{"compound": "nickel monoaluminide", "space_group": "#221", "system": "I trapped at a vacancy of Ni, I next to 8 Al and 6 Ni", "method": "r2SCAN meta-GGA", "vibrational energy ħω of I in the fixed host (lowest of three modes) [meV]": 17, "vibrational energy ħω of I in the fixed host (middle of three modes) [meV]": 17, "vibrational energy ħω of I in the fixed host (highest of three modes) [meV]": 17}
{"compound": "ruthenium monosilicide", "space_group": "#221", "system": "iodine diffusing interstitially, at rest I takes a site of Si and pushes that atom out, at the highest saddle for diffusion in three dimensions, I next to 6 Si and 6 Ru, host Si displaced off the lattice sites", "method": "r2SCAN meta-GGA", "vibrational energy ħω of I in the fixed host (lowest of three modes) [meV]": 21, "vibrational energy ħω of I in the fixed host (middle of three modes) [meV]": 27, "vibrational energy ħω of I in the fixed host (highest of three modes) [meV]": 28}